Calculated properties

At the HSE06 level, substitutional Ge on an Hf site near the amorphous HfO2/amorphous SiO2 interface (0.1 Å into the amorphous HfO2 from interface 2, at a site bonded to 7 O) (remark: one site in one model; a metastable level; includes a wider rearrangement of the stack; involves a charge at which the stack's own anions bond to each other; not converged with the cell's size; this method missed its lab check) shows a +2/+1 CTL referenced to the VBM of amorphous HfO2 of 1.85 eV, a CTL (+2/+1) depth below the a-HfO2 CBM of 3.71 eV, a +2/+1 CTL referenced to the VBM of amorphous SiO2 of 2.31 eV and a CTL (+2/+1) depth below the a-SiO2 CBM of 5.16 eV.